| crystal | symmetry | method | result |
|---|---|---|---|
| Li2CuAs (lithium copper arsenide) | P6_3/mmc | r²SCAN | N(E_F) 0.084 per eV per atom |
| Na2ZnPo2 | Ibam | r²SCAN+rVV10 | formation enthalpy -0.68 eV per atom |
| Ir-Zr-In compound Ir2ZrIn | Pmmm | r²SCAN | n(Ir 5d) per atom summed over filled states 8.0; occupied Ir 5d band center relative to the Fermi level -3.11 eV; n(Zr 4d) per atom summed over filled states 2.9; occupied Zr 4d band center relative to the Fermi level -3.51 eV; n(In 5s) per atom summed over filled states 1.1; occupied In 5s band center relative to the Fermi level -7.12 eV |
| PbBi4Te7 | P-3m1 | r²SCAN+rVV10 | n(Pb 6s) per atom summed over filled states 1.9; lead 6s band centre (filled states only, valence band top at zero) -7.73 eV; n(Pb 6p) per atom summed over filled states 1.8; n(Bi 6s) per atom summed over filled states 2.0; bismuth 6s band centre (filled states only, valence band top at zero) -10.88 eV; n(Bi 6p) per atom summed over filled states 2.6 |
| RbNa2AgBr4 (rubidium sodium silver bromide) | Cmcm | r²SCAN+rVV10 shifted to the HSE06 gap | direct absorption edge (α = 1 μm⁻¹) 4.21 eV; computed offset of the absorption onset above the band gap 0.05 eV; direct absorption edge (α = 10 μm⁻¹) 5.07 eV; direct-transition absorption coefficient α(589 nm) 0.00 per μm; limiting efficiency of a 0.5-micrometre-thick solar cell based on the direct absorption spectrum 0.0 % |
| Mg6RhCu5 | Cmmm | r²SCAN | real part ε_1 of the complex permittivity for 633 nm light -14; imaginary part of the dielectric constant at a wavelength of 633 nm 15 |
| Ca-La-In compound CaLaIn6 | P4/mmm | r²SCAN | mean Bader basin volume V_Bader of Ca 14.5 Å³; mean Bader basin volume V_Bader of La 23.8 Å³; mean Bader basin volume V_Bader of In 28.8 Å³ |
| Rh-Ga compound RhGa | P2_13 | r²SCAN | intensity reflection coefficient at 450 nm 38 %; intensity reflection coefficient at 550 nm 58 %; intensity reflection coefficient at 633 nm 60 %; intensity reflection coefficient at 650 nm 60 % |